Simulation summary

1. Si(100)-(2×1), with one F on each dimer atom, etch step F2(g) → F (on a further Si) + F (on its neighbour Si and a further Si), with the surface's Si-Si parted (the first reaction of F2 near the Ge-Si back bond of (*Si)2GeF2; once the site has reacted with 1 F2; Ge in place of the reacting Si atom), 1.18 nm² cell: rev-vdW-DF2//r²SCAN+rVV10 (remark: not checked against measurements) adsorption energy before reaction (negative if bound) -0.10 eV, reaction energy (from the separated reactants to the product) -5.38 eV